Crystal  Symmetry  Method  Result
NdPS4  I41/acd  DFT (r2SCAN)  elastic tensor component C<sub>11</sub> 60.8 GPa; elastic tensor component C<sub>12</sub> 25.8 GPa; elastic tensor component C<sub>13</sub> 26.6 GPa; elastic tensor component C<sub>33</sub> 87.9 GPa; elastic tensor component C<sub>44</sub> 22.7 GPa; elastic tensor component C<sub>66</sub> 18.4 GPa
Ti6TaMo2  C2/m  DFT (r2SCAN)  average volume per atom 16.8 Å³/atom